Calculated properties

Compound  System  Functional  Remark  ΔE_elec(singlet − quintet) [eV]  Triplet energy relative to the quintet (without ZPE) [eV]
gaseous OsCl4  name: osmium tetrachloride  r²SCAN-D4//ωB97X-D3(BJ)  a ground state's spin is unsure  0.13  0.27